DFT results

Formula & System & Method & Remark & Ionization energy [eV] \\
\hline
ScTeCl & 2D slab, uniaxial strain of +2% parallel to the shortest primitive vector, no Poisson relaxation & HSEsol & - & 7.6 \\
WSTe & 2D slab & HSE06@PBE & doubtful & 6.0 \\
BAs & sheet & HSE06@PBE & - & 5.1 \\
ZrSSe & 2D slab & hybrid DFT (HSE06) & doubtful & 6.2 \\
gallium selenide & 2D slab, ε$_{biax}$ = +0.8% in plane & PBE0@PBE & - & 6.7 \\
Sn$_2$GeSe$_6$ & 2D slab, ε$_{biax}$ = +6% in plane & DFT-PBE & - & 6.5 \\
Sn$_2$GeS$_6$ & 2D slab & DFT-PBEsol & - & 6.6 \\
lead selenide & 2D slab, +1% in-plane uniaxial strain perpendicular to the shortest lattice vector, other dimensions fixed & DFT (LDA) & - & 4.6 \\
GeBi$_2$Se$_2$Te$_2$ & 2D slab & DFT (LDA) & doubtful & 6.0 \\
ordered Mo$_{0.5}$W$_{0.5}$S$_2$ & 2D slab, uniaxial strain of +4.5% in the sheet plane, transverse to the shortest primitive vector & HSEsol & - & 6.2 \\
copper(II) chloride & 2D slab, uniaxial strain of -3% in the sheet plane, transverse to the shortest primitive vector & DFT (r2SCAN) & doubtful & 7.1 \\
MoSeTe & 2D slab & DFT-PBEsol & doubtful & 4.9 \\